DFT results

## gaseous Nb(NtBu)(OH)3, name: (tert-butylimido)trihydroxoniobium
ωB97M-V//ωB97X-D3(BJ) results
positive-ion energy change on relaxing from the neutral's geometry: -0.87 eV

## gaseous Ta(NH2)3, name: triamidotantalum
ωB97M-V//ωB97X-D3(BJ) results
positive-ion energy change on relaxing from the neutral's geometry: -0.33 eV

## gaseous Te(iPr)2, name: diisopropyltellurium
ωB97M-V//ωB97X-D3(BJ) results
positive-ion energy change on relaxing from the neutral's geometry: -0.04 eV

## gaseous ZrCp(NH2)2, name: diamido(cyclopentadienyl)zirconium
ωB97M-V//ωB97X-D3(BJ) results
positive-ion energy change on relaxing from the neutral's geometry: -0.12 eV

## gaseous B(O)H, name: hydridooxoboron
ωB97M-V//ωB97X-D3(BJ) results
positive-ion energy change on relaxing from the neutral's geometry: -0.35 eV

## gaseous Rh(SiH3)(CO)4, name: tetracarbonyl(silyl)rhodium
ωB97M-V//ωB97X-D3(BJ) results
positive-ion energy change on relaxing from the neutral's geometry: -1.10 eV

## gaseous RuH(PF3)4, name: hydridotetrakis(trifluorophosphine)ruthenium
ωB97M-V//ωB97X-D3(BJ) results
positive-ion energy change on relaxing from the neutral's geometry: -0.96 eV
E(anion, optimized) − E(anion, neutral geometry): -0.97 eV

## gaseous Ti(OtBu), name: (tert-butoxo)titanium
ωB97M-V//ωB97X-D3(BJ) results
remark: a ground state's spin is unsure
energy change on relaxation and rearrangement of the cation after vertical ionization: 0.05 eV
E(anion, optimized) − E(anion, neutral geometry): -0.21 eV

## gaseous IrCp(CO)(NMe3), name: carbonyl(cyclopentadienyl)(trimethylamine)iridium
ωB97M-V//ωB97X-D3(BJ) results
positive-ion energy change on relaxing from the neutral's geometry: -0.25 eV

## gaseous MoEtCl, name: chloro(ethyl)molybdenum
ωB97M-V//ωB97X-D3(BJ) results
positive-ion energy change on relaxing from the neutral's geometry: -0.19 eV
energy of the relaxed, rearranged anion relative to the anion at the neutral geometry: -0.33 eV

## gaseous Ta(vinyl)F4, name: tetrafluoro(vinyl)tantalum
ωB97M-V//ωB97X-D3(BJ) results
positive-ion energy change on relaxing from the neutral's geometry: -1.25 eV
E(anion, optimized) − E(anion, neutral geometry): -0.54 eV

## gaseous InH(OtBu), name: (tert-butoxo)hydridoindium
ωB97M-V//ωB97X-D3(BJ) results
positive-ion energy change on relaxing from the neutral's geometry: -1.06 eV
E(anion, optimized) − E(anion, neutral geometry): -0.47 eV

## gaseous In(allyl), name: (allyl)indium
ωB97M-V//ωB97X-D3(BJ) results
remark: a structure keeps a stray imaginary mode
positive-ion energy change on relaxing from the neutral's geometry: -0.56 eV
E(anion, optimized) − E(anion, neutral geometry): -0.04 eV

## gaseous InCl2(Me-amd), name: dichloro(N,N'-dimethylacetamidinato)indium
ωB97M-V//ωB97X-D3(BJ) results
positive-ion energy change on relaxing from the neutral's geometry: -0.34 eV

## gaseous TeO2Cl2, name: dichlorodioxotellurium
ωB97M-V//ωB97X-D3(BJ) results
positive-ion energy change on relaxing from the neutral's geometry: -0.64 eV
E(anion, optimized) − E(anion, neutral geometry): -1.22 eV

## gaseous Fe(OH)2, name: dihydroxoiron
ωB97M-V//ωB97X-D3(BJ) results
positive-ion energy change on relaxing from the neutral's geometry: -0.33 eV
E(anion, optimized) − E(anion, neutral geometry): -0.14 eV

## gaseous Sn(OH), name: hydroxotin
ωB97M-V//ωB97X-D3(BJ) results
positive-ion energy change on relaxing from the neutral's geometry: -0.17 eV
E(anion, optimized) − E(anion, neutral geometry): -0.09 eV

## gaseous SiMe2(NC4H8), name: dimethyl(pyrrolidino)silicon
ωB97M-V//ωB97X-D3(BJ) results
positive-ion energy change on relaxing from the neutral's geometry: -1.15 eV
E(anion, optimized) − E(anion, neutral geometry): -0.58 eV

## gaseous Cu(CNMe), name: (methyl isocyanide)copper
ωB97M-V//ωB97X-D3(BJ) results
positive-ion energy change on relaxing from the neutral's geometry: -0.04 eV

## gaseous ZrMe(OMe), name: methoxo(methyl)zirconium
ωB97M-V//ωB97X-D3(BJ) results
remark: a ground state's spin is unsure
positive-ion energy change on relaxing from the neutral's geometry: -0.35 eV
E(anion, optimized) − E(anion, neutral geometry): -0.07 eV

## gaseous Ta(NtBu)Cl, name: (tert-butylimido)chlorotantalum
ωB97M-V//ωB97X-D3(BJ) results
remark: spin-contaminated
positive-ion energy change on relaxing from the neutral's geometry: -0.22 eV
E(anion, optimized) − E(anion, neutral geometry): -0.38 eV

## gaseous SiCl3(NiPr2), name: trichloro(diisopropylamino)silane
ωB97M-V//ωB97X-D3(BJ) results
positive-ion energy change on relaxing from the neutral's geometry: -0.47 eV

## gaseous WO2Et2, name: diethyldioxotungsten
ωB97M-V//ωB97X-D3(BJ) results
energy change on relaxation and rearrangement of the cation after vertical ionization: -0.72 eV
E(anion, optimized) − E(anion, neutral geometry): -0.59 eV

## gaseous SnF3Br, name: bromotrifluorotin
ωB97M-V//ωB97X-D3(BJ) results
positive-ion energy change on relaxing from the neutral's geometry: -0.63 eV
E(anion, optimized) − E(anion, neutral geometry): -1.12 eV

## gaseous P(SiH3)2, name: bis(silyl)phosphorus
ωB97M-V//ωB97X-D3(BJ) results
energy change on relaxation and rearrangement of the cation after vertical ionization: -1.71 eV
E(anion, optimized) − E(anion, neutral geometry): -0.24 eV

## gaseous W(OH)3, name: trihydroxotungsten
ωB97M-V//ωB97X-D3(BJ) results
remark: a ground state's spin is unsure
positive-ion energy change on relaxing from the neutral's geometry: -1.49 eV
E(anion, optimized) − E(anion, neutral geometry): -0.15 eV

## gaseous InMe(nBu), name: butyl(methyl)indium
ωB97M-V//ωB97X-D3(BJ) results
positive-ion energy change on relaxing from the neutral's geometry: -1.10 eV
E(anion, optimized) − E(anion, neutral geometry): -0.41 eV

## gaseous AlMe(AsH3), name: (arsine)(methyl)aluminium
ωB97M-V//ωB97X-D3(BJ) results
positive-ion energy change on relaxing from the neutral's geometry: -0.44 eV

## gaseous Al(iPr)3, name: triisopropylaluminium
ωB97M-V//ωB97X-D3(BJ) results
positive-ion energy change on relaxing from the neutral's geometry: -0.75 eV

## gaseous AlCp, name: (cyclopentadienyl)aluminium
ωB97M-V//ωB97X-D3(BJ) results
positive-ion energy change on relaxing from the neutral's geometry: -0.40 eV

## gaseous Y(NH2)3, name: triamidoyttrium
ωB97M-V//ωB97X-D3(BJ) results
positive-ion energy change on relaxing from the neutral's geometry: -0.67 eV

## gaseous SiCl2(C2H4), name: dichloro(ethylene)silicon
ωB97M-V//ωB97X-D3(BJ) results
positive-ion energy change on relaxing from the neutral's geometry: -0.95 eV